Calculated properties

- Sr2Pd4Sn3Ge [P-4m2]: r2SCAN CIE 1976 lightness 85, CIELAB a* -2, yellowness (b*) 19, chroma C* 19
- monoclinic Ti5O2 [C2/c]: r2SCAN CIE 1976 lightness 78, CIELAB a* -1, yellowness (b*) 1, chroma C* 1
- La3CoGe [P21/m]: r2SCAN CIE 1976 lightness 78, CIELAB a* -2, yellowness (b*) 0.00, chroma C* 2
- orthorhombic Ru5CuAl6 [Immm]: r2SCAN CIE 1976 lightness 72, CIELAB a* 0.00, yellowness (b*) 1, chroma C* 1
- cubic TaZn3 [Pm-3m]: r2SCAN CIE 1976 lightness 68, CIELAB a* 2, yellowness (b*) -6, chroma C* 6
- trigonal ordered Sr0.5Ca0.5CuZn [P-3m1]: r2SCAN CIE 1976 lightness 86, CIELAB a* 0.00, yellowness (b*) 0.00, chroma C* 0.00
- V5W4Pd [P4/mmm]: r2SCAN CIE 1976 lightness 80, CIELAB a* 3, yellowness (b*) 3, chroma C* 4
- monoclinic Ba4GaI2Br [P2/m]: r2SCAN+rVV10 CIE 1976 lightness 53, CIELAB a* 0.00, yellowness (b*) 8, chroma C* 8
- Ir2ZnGe [P4/mmm]: r2SCAN CIE 1976 lightness 75, CIELAB a* 1, yellowness (b*) 0.00, chroma C* 1
- Ba2CaAg2 [P4/mbm]: r2SCAN CIE 1976 lightness 79, CIELAB a* 6, yellowness (b*) 11, chroma C* 13
- rhombohedral Sr2LaN2 [R-3m]: r2SCAN+rVV10 CIE 1976 lightness 56, CIELAB a* -2, yellowness (b*) -1, chroma C* 2
- Ta2RuSi2 [P4/mbm]: r2SCAN CIE 1976 lightness 76, CIELAB a* 0.00, yellowness (b*) 1, chroma C* 1
- trigonal La2YP3 [P-3m1]: r2SCAN+rVV10 CIE 1976 lightness 64, CIELAB a* 3, yellowness (b*) 1, chroma C* 3
- tetragonal Y2Ni3AgSi4 [P-4m2]: r2SCAN CIE 1976 lightness 73, CIELAB a* 3, yellowness (b*) 0.00, chroma C* 3
- monoclinic Ti3Nb4Mo2 [C2/m]: r2SCAN CIE 1976 lightness 82, CIELAB a* 0.00, yellowness (b*) 4, chroma C* 4
- tetragonal Ti2PdCu [I4/mmm]: r2SCAN CIE 1976 lightness 75, CIELAB a* 5, yellowness (b*) 3, chroma C* 6
- orthorhombic Ag2CuS2 [Immm]: r2SCAN CIE 1976 lightness 60, CIELAB a* -5, yellowness (b*) 2, chroma C* 5
- orthorhombic MnCr2MoO8 [Cmmm]: r2SCAN+U CIE 1976 lightness 59, CIELAB a* -1, yellowness (b*) 10, chroma C* 10
- orthorhombic VW6Mo5 [Immm]: r2SCAN CIE 1976 lightness 79, CIELAB a* 1, yellowness (b*) 0.00, chroma C* 1
- cubic MoFe4Ir [F-43m]: r2SCAN CIE 1976 lightness 84, CIELAB a* -1, yellowness (b*) 2, chroma C* 3
- monoclinic ZrTi4N [C2/c]: r2SCAN CIE 1976 lightness 80, CIELAB a* -1, yellowness (b*) 2, chroma C* 3
- orthorhombic IrGe4 [Ccce]: r2SCAN CIE 1976 lightness 77, CIELAB a* 1, yellowness (b*) 0.00, chroma C* 1
- Mg2NiAu8 [Immm]: r2SCAN CIE 1976 lightness 87, CIELAB a* -2, yellowness (b*) 8, chroma C* 8
- Ba3In4Ge2 [C2/m]: r2SCAN CIE 1976 lightness 72, CIELAB a* 2, yellowness (b*) -1, chroma C* 2